Simulation summary

Crystal & Space group & System & Method & Remark & Result \\
\hline
trigonal CrPtTe$_2$ & P-3m1, #164 & (11-20) face, 8.4 Å thick film & PET-OMat-S (machine-learned potential) & - & surface energy 0.34 J m-2 \\
orthorhombic IrNi$_2$Au & Pmmm, #47 & (110) face, 4.3 Å thick film & DFT (PBE) & - & surface energy 1.56 J m-2 \\
trigonal NbGeCSi & P3m1, #156 & (11-20) face, 5.5 Å thick film & DFT (PBE) & - & work function φ 3.94 eV \\
rhombohedral PbSnSTe & R3m, #160 & neutral vacancy on the tellurium sublattice, 28-atom host supercell & mBJ & doubtful & total spin magnetic moment of the cell 0.461 Bohr magnetons; maximum local spin moment 0.044 Bohr magnetons \\